compound & space group & method & calculated least direct gap [eV] & calculated band gap with spin-orbit coupling [eV] \\
\hline
Au3SnP7 & No. 11 & DFT-HSE06 & 0.77 & 0.47 \\